First-principles data

Crystal & Theory & Remark & Barrier to pass through the sheet from its deepest physisorption well [eV] \\
\hline
one CH$_4$ molecule on a suspended h-BN monolayer with an H-passivated 13-atom hole (three rings sharing one B), one H on each of its 9 rim atoms & HSE06-D3(BJ) on r²SCAN+rVV10 geometries & r2SCAN+rVV10 missed its lab check on the few such cases measured; partly strain, at r2SCAN+rVV10's lattice constant & 0.050 \\